Simulation summary

Experimentally, ZrO2 (phase not stated) has a band gap of 5.8 eV (gate oxide).
Q: What does hybrid DFT (HSE06) give for ferroelectric orthorhombic zirconium dioxide?
A: The calculated band gap is 5.54 eV.

Task: estimate the hybrid DFT (HSE06) result for Sr3Al2Sn4 (C2/m).
Answer: calculated band gap 0.00 eV